DFT results

r²SCAN+rVV10//rev-vdW-DF2 run on Al(Me-amd)I2 adsorbed on Al/Cu-terminated θ-CuAl2(101), Me-amd: N,N'-dimethylacetamidinate (remark: the same calculation in rev-vdW-DF2 missed its lab check on binding energies) finished: adsorption Gibbs free energy ΔG_ads(T, p) at T = 200 °C and p = 10 Pa, harmonic approximation = -0.36 eV, adsorption Gibbs free energy ΔG_ads(T, p) at T = 300 °C and p = 10 Pa, harmonic approximation = -0.04 eV, adsorption Gibbs free energy ΔG_ads(T, p) at T = 400 °C and p = 10 Pa, harmonic approximation = 0.28 eV
rev-vdW-DF2 run on CH3 on η2-CuAl(001), Al/Cu termination, axes chosen so that b < c < a (remark: this method missed its lab check on binding energies) finished: adsorption Gibbs free energy ΔG_ads(T, p) at T = 200 °C and p = 10 Pa, harmonic approximation = -1.28 eV, adsorption Gibbs free energy ΔG_ads(T, p) at T = 300 °C and p = 10 Pa, harmonic approximation = -1.06 eV, adsorption Gibbs free energy ΔG_ads(T, p) at T = 400 °C and p = 10 Pa, harmonic approximation = -0.84 eV
optB88-vdW//rev-vdW-DF2 run on AlI3 on the Al-terminated (100) surface of NiAl (remark: the same calculation in rev-vdW-DF2 missed its lab check on binding energies; some starts fell apart, so it may be short-lived) finished: adsorption Gibbs free energy ΔG_ads(T, p) at T = 200 °C and p = 10 Pa, harmonic approximation = -1.89 eV, adsorption Gibbs free energy ΔG_ads(T, p) at T = 300 °C and p = 10 Pa, harmonic approximation = -1.64 eV, adsorption Gibbs free energy ΔG_ads(T, p) at T = 400 °C and p = 10 Pa, harmonic approximation = -1.39 eV
rev-vdW-DF2 run on Sc(MeCp)3 adsorbed on Sc/Si-terminated ScSi(010) (axes c < a < b) (remark: this method missed its lab check on binding energies; an adsorbed state has a lower form, perhaps behind a barrier) finished: adsorption Gibbs free energy ΔG_ads(T, p) at T = 200 °C and p = 10 Pa, harmonic approximation = -0.37 eV, adsorption Gibbs free energy ΔG_ads(T, p) at T = 300 °C and p = 10 Pa, harmonic approximation = -0.04 eV, adsorption Gibbs free energy ΔG_ads(T, p) at T = 400 °C and p = 10 Pa, harmonic approximation = 0.29 eV
optB88-vdW//rev-vdW-DF2 run on Pt(CH2CHCH2)2/Pt(111) adsorption system (remark: the same calculation in rev-vdW-DF2 missed its lab check on binding energies) finished: adsorption Gibbs free energy ΔG_ads(T, p) at T = 200 °C and p = 10 Pa, harmonic approximation = -1.83 eV, adsorption Gibbs free energy ΔG_ads(T, p) at T = 300 °C and p = 10 Pa, harmonic approximation = -1.53 eV, adsorption Gibbs free energy ΔG_ads(T, p) at T = 400 °C and p = 10 Pa, harmonic approximation = -1.23 eV
r²SCAN+rVV10//rev-vdW-DF2 run on surface-bound Al(CH3CH(CH2)CH3)2(Me-amd) on Al3Sc(111) terminated by both aluminum and scandium atoms, Me-amd: N,N'-dimethylacetamidinate (remark: the same calculation in rev-vdW-DF2 missed its lab check on binding energies) finished: adsorption Gibbs free energy ΔG_ads(T, p) at T = 200 °C and p = 10 Pa, harmonic approximation = 0.06 eV
optB88-vdW//rev-vdW-DF2 run on O2 on the Al-terminated (10-11) surface of Ni2Al3 (remark: the same calculation in rev-vdW-DF2 missed its lab check on binding energies; some starts fell apart, so it may be short-lived) finished: adsorption Gibbs free energy ΔG_ads(T, p) at T = 200 °C and p = 10 Pa, harmonic approximation = -2.91 eV, adsorption Gibbs free energy ΔG_ads(T, p) at T = 300 °C and p = 10 Pa, harmonic approximation = -2.67 eV, adsorption Gibbs free energy ΔG_ads(T, p) at T = 400 °C and p = 10 Pa, harmonic approximation = -2.42 eV
RPBE//rev-vdW-DF2 run on cyclo[C(CO)CHCHCHCH] adsorbed on Ir(100) (remark: the same calculation in rev-vdW-DF2 missed its lab check on binding energies) finished: adsorption Gibbs free energy ΔG_ads(T, p) at T = 200 °C and p = 10 Pa, harmonic approximation = -0.97 eV, adsorption Gibbs free energy ΔG_ads(T, p) at T = 300 °C and p = 10 Pa, harmonic approximation = -0.67 eV, adsorption Gibbs free energy ΔG_ads(T, p) at T = 400 °C and p = 10 Pa, harmonic approximation = -0.38 eV
optB88-vdW//rev-vdW-DF2 run on Zr(N(CH3)2)3Cp adsorbed on Al-terminated D023-ZrAl3(110) (remark: the same calculation in rev-vdW-DF2 missed its lab check on binding energies) finished: adsorption Gibbs free energy ΔG_ads(T, p) at T = 200 °C and p = 10 Pa, harmonic approximation = 0.03 eV, adsorption Gibbs free energy ΔG_ads(T, p) at T = 300 °C and p = 10 Pa, harmonic approximation = 0.38 eV, adsorption Gibbs free energy ΔG_ads(T, p) at T = 400 °C and p = 10 Pa, harmonic approximation = 0.73 eV
r²SCAN+rVV10//rev-vdW-DF2 run on adsorbed Al(N(CH3)2)2F on the Al–Ru-terminated (110) surface of RuAl (remark: the same calculation in rev-vdW-DF2 missed its lab check on binding energies; the slab's lower magnetic state isn't used) finished: adsorption Gibbs free energy ΔG_ads(T, p) at T = 200 °C and p = 10 Pa, harmonic approximation = -1.71 eV, adsorption Gibbs free energy ΔG_ads(T, p) at T = 300 °C and p = 10 Pa, harmonic approximation = -1.39 eV, adsorption Gibbs free energy ΔG_ads(T, p) at T = 400 °C and p = 10 Pa, harmonic approximation = -1.08 eV
optB88-vdW//rev-vdW-DF2 run on SiF2I2 on (010)-oriented NiSi with a mixed Ni/Si terminating layer (crystal axes chosen so that b < a < c) (remark: the same calculation in rev-vdW-DF2 missed its lab check on binding energies) finished: adsorption Gibbs free energy ΔG_ads(T, p) at T = 200 °C and p = 10 Pa, harmonic approximation = 0.62 eV, adsorption Gibbs free energy ΔG_ads(T, p) at T = 300 °C and p = 10 Pa, harmonic approximation = 0.88 eV, adsorption Gibbs free energy ΔG_ads(T, p) at T = 400 °C and p = 10 Pa, harmonic approximation = 1.13 eV